compound & space group & case & observed & functional & remark & result \\
\hline
ZrRb₂Cl₂I₄ & #12 & +1% biaxial strain in the (001) plane & - & r2SCAN & without LO-TO splitting & ω_max(Γ) 308 cm⁻¹ \\
Ba2SrAs2 & P-3m1 & +0.75% biaxial strain in the (0001) plane & - & PET-OMAD-S (machine-learned potential) & - & lowest q = 0 optical phonon frequency ν_opt (minus sign if imaginary) 66.57 cm⁻¹ \\
ordered Si₀.₂₅Sn₀.₂₅Ge₀.₅O₂ & #44 & - & - & PBEsol & without LO-TO splitting & ω_max(Γ) 849 cm⁻¹ \\
InAgYCa & #216 & - & - & HSE06 & - & near-Fermi-level density of states (DOS, window half-width ≈ 0.2 eV) 0.421 states/eV per atom; Fermi velocity averaged over the Fermi surface 6.854 10⁵ m/s \\
ZnCu₂Ni & #123 & - & - & WC & - & near-Fermi-level density of states (DOS, window half-width ≈ 0.2 eV) 0.280 states/eV per atom \\
GaNi₂La & #166 & - & - & PET-OMat-S (machine-learned potential) & - & B_0 81 GPa \\
Rb2Sc2F4Br3Cl & I4mm & - & - & PBEsol & - & atomic volume 24.2 Å^3/atom \\
AgSiSb & #160 & - & - & PBEsol & - & lowest q = 0 optical phonon frequency ν_opt (minus sign if imaginary) 56.40 cm⁻¹ \\
PbRaSe₂ & #166 & - & - & r2SCAN & - & atomic volume 34.6 Å^3/atom \\
GaPt₂Mg₂ & #12 & - & - & HSEsol & - & atomic volume 17.0 Å^3/atom \\
scandium sesquiselenide & #164 & - & Sc2Se3 (Sc2S3 type, orthorhombic, Fddd): density 4.55 g/cm³ (298 K) & r2SCAN+D3(BJ) & - & mass density 4.454 g cm⁻³; average nearest-neighbor distance 2.647 Å; cell parameter a 3.857 Å; c-axis lattice parameter 9.456 Å; average distance from the Se site to its first coordination shell 2.722 Å \\
Al₄Ga₃ZnCa₂ & #115 & - & - & PET-OMAD-S (machine-learned potential) & - & C44 17.01 GPa; VRH Poisson's ratio 0.336; polycrystalline longitudinal sound velocity 4.695 km/s; transverse wave speed c_T in a polycrystalline solid 2.335 km/s; Debye temperature from elastic wave velocities 290.1 K \\
AlGaCdSSe₃ & #1 & +2% biaxial strain in the (001) plane, other dimensions held & - & PBEsol & - & lowest q = 0 optical phonon frequency ν_opt (minus sign if imaginary) 63.97 cm⁻¹ \\
Al₂GaBAs₄ & #160 & - & - & LDA & - & enthalpy of formation -0.18 eV/atom \\
BiSbSe₃ & #10 & - & - & PET-MAD-S 1.6+D3(BJ) (machine-learned potential) & - & isotropic shear modulus μ (Hill approximation) 20.31 GPa; E_VRH 51.31 GPa; largest normal-mode wavenumber at the simulation cell's Brillouin-zone center 198.3 cm⁻¹; enthalpy of mixing ΔH_mix from the R3̄m end members Bi₂Se₃ and Sb₂Se₃ -1.070 meV per atom; VRH Poisson's ratio 0.264 \\
InCoFeV & #216 & - & - & SevenNet-l3i5 (machine-learned potential) & not the ground state & enthalpy of formation 0.05 eV/atom \\
ordered HgTe₀.₅Se₀.₅ & #115 & - & - & PBEsol & - & mass density 7.980 g cm⁻³; average nearest-neighbor distance 2.711 Å; mean Te–neighbor distance (4 nearest neighbors) 2.796 Å; mean Se–neighbor distance (4 nearest neighbors) 2.683 Å \\
InPdO₂ & #194 & - & - & HSE06 & - & computed electronic band gap 0.00 eV \\
Ag₂AlYSr₂Se₆ & #8 & - & - & PBEsol & - & atomic volume 23.8 Å^3/atom \\
Mo₈W & #139 & +3.6% biaxial strain in the (100) plane & - & PBEsol & - & atomic volume 16.1 Å^3/atom \\
AlSiO₃ & #162 & - & - & PBEsol+D3(BJ) & - & conduction-band effective mass 1.18 m₀ \\
SnAgPt₂ & #225 & - & - & rev-vdW-DF2 & - & atomic volume 17.5 Å^3/atom \\
Sc3AlO & Cmmm & - & - & optB86b-vdW & - & near-Fermi-level density of states (DOS, window half-width ≈ 0.2 eV) 0.535 states/eV per atom \\
ordered InP₀.₇₅Sb₀.₂₅ & #38 & +1.5% biaxial strain in the (100) plane & - & PBEsol & - & lowest q = 0 optical phonon frequency ν_opt (minus sign if imaginary) 35.19 cm⁻¹ \\
distrontium silicate & #11 & - & - & MACE-MPA-0 (machine-learned potential) & - & lowest q = 0 optical phonon frequency ν_opt (minus sign if imaginary) -45.51 cm⁻¹ \\
ZnCu₂SiSe₂Te₂ & #5 & - & - & r2SCAN & - & enthalpy of formation -0.34 eV/atom \\
bismuth indate & #33 & +2.4% biaxial strain in the (001) plane & - & PBEsol & - & strain-induced change in total energy 9.247 meV per atom; average in-plane stress (σ_xx + σ_yy)/2 (tensile > 0) 4.426 GPa \\
SnOsNbLi & #216 & - & - & PBEsol & - & total (electronic + ionic) dielectric constant 45.1 \\
CH & #164 & - & - & HSE06 & - & computed minimum direct band gap 4.920 eV \\
Co₄NiTi & #216 & on the lattice of TiIrCo4 & - & MACE-MPA-0 (machine-learned potential) & - & lowest q = 0 optical phonon frequency ν_opt (minus sign if imaginary) 77.20 cm⁻¹ \\
rutile tin(IV) oxide & - & +1.2% uniaxial strain along [100] & - & rigid-ion Morse (force field) & - & strain-induced change in total energy 0.970 meV per atom; stress along the uniaxial loading direction (positive for tension) 2.182 GPa \\
MoWSnSe₆ & #8 & - & - & rVV10 & without LO-TO splitting & ω_max(Γ) 280 cm⁻¹ \\